Computed values

crystal; space group; case; method; remark; result
monoclinic ordered Mg₀.₄Zn₀.₆Se₀.₂S₀.₈; Cm, #8; temperature: 300; Boltzmann equation in r2SCAN+rVV10; -; "directionally averaged lattice thermal conductivity κL at 300 K from the r2SCAN phonon BTE 10.45 W m⁻¹ K⁻¹; smallest principal value of the lattice thermal conductivity tensor at 300 K from r²SCAN with van der Waals interactions 8.60 W m⁻¹ K⁻¹; r2SCAN Boltzmann-transport lattice thermal conductivity anisotropy (highest/lowest direction) at 300 K 1.45; ⟨Γ/ω⟩ (phonon BTE, r2SCAN, 300 K) 1.25 %; proportion of κL due to wave-like phonon tunnelling at 300 K (Boltzmann equation, r2SCAN) 1.18 %"
(011̄1) trigonal C₂In₂Nb₃Zr surface; P3m1, #156; -; r2SCAN; -; surface energy γ 1.94 J/m2
BaIr2In5; Immm; -; r2SCAN; -; heat of formation -0.43 eV/atom
rhombohedral GaSiTe; R3̄m, #166; -; r2SCAN; -; heat of formation -0.27 eV/atom
MgHg2CdTe4; I-42m; -; r2SCAN; -; "κL along a at 300 K (BTE, r2SCAN) 0.89 W m⁻¹ K⁻¹; lattice thermal conductivity along the b axis at 300 K (BTE, r2SCAN) 0.89 W m⁻¹ K⁻¹; lattice thermal conductivity κL in the c direction at 300 K from the phonon BTE with the r2SCAN functional 0.63 W m⁻¹ K⁻¹; Λ at κ_cum/κL = 0.5 (r2SCAN phonon BTE, 300 K) 25.4 nm; κL (avg., isotopically pure, 300 K, r2SCAN-BTE) 0.81 W m⁻¹ K⁻¹; τ_4ph⁻¹/τ_tot⁻¹ for heat-carrying modes (r2SCAN-BTE, T = 300 K) 34.0 %"
monoclinic Se₄Ti₃; C2/m, #12; -; r2SCAN; the magnetic order is undecided; "maximum local magnetic moment 0.77 μ_B; saturation magnetization 0.00 T; magnitude of the spin polarization at the Fermi level 0.00 %"
orthorhombic B₄Mn₂Nb; Immm, #71; -; r2SCAN; -; "maximum local magnetic moment 2.37 μ_B; saturation magnetization 0.88 T; magnitude of the spin polarization at the Fermi level 26 %; energy by which FM order is favored over the best competing order 62 meV per magnetic atom"
ZnTi5N6; C2/m; (131) surface; r2SCAN; -; WF 2.93 eV
orthorhombic ordered InAs₀.₂₅P₀.₇₅; Amm2, #38; -; an independent-particle absorption spectrum (r2SCAN+rVV10, shifted to HSE06's gap); -; "E(α = 1 μm⁻¹) 1.17 eV; independent-particle birefringence Δn in the long-wavelength limit 0.002; polarization-dependent absorption edge shift 0.04 eV; n(0) (IPA) 3.11; independent-particle electronic dielectric constant 9.68; theoretical maximum solar cell efficiency for a film 50 nm thick 12.0 %"
rhombohedral O₃TiV; R3̄, #148; temperature: 300; HSE06; without scattering by spins; "maximum directional lattice thermal conductivity κ_lat at T = 300 K (BTE with HSE06 force constants) 14.93 W m⁻¹ K⁻¹; Tr(κL)/3 of the isotope-pure crystal at 300 K from the phonon Boltzmann equation with HSE06 14.13 W m⁻¹ K⁻¹; phonon thermal conductivity along a at 300 K from the BTE with HSE06 force constants 13.65 W m⁻¹ K⁻¹; lattice thermal conductivity κb at 300 K from HSE06 BTE calculations 13.65 W m⁻¹ K⁻¹; HSE06 κph(300 K) along the crystallographic c axis from the Peierls–Boltzmann equation 14.93 W m⁻¹ K⁻¹"
tetragonal BaCdFP; P4/nmm, #129; temperature: 300, carriers: electrons, doping: 19; AMSET in r2SCAN with spin-orbit coupling; -; "μe (AMSET, 300 K) 66 cm²/(V s); S (AMSET, ne = 10¹⁹ cm⁻³, T = 300 K) -168 μV/K; peak n-type thermoelectric power factor S²σ at 300 K from AMSET 5.2 μW/(cm K²)"
orthorhombic INZn₂; Pnma, #62; -; r2SCAN; -; LTC in the direction of easiest heat flow at 300 K from the phonon Boltzmann equation at the r2SCAN level 1.95 W m⁻¹ K⁻¹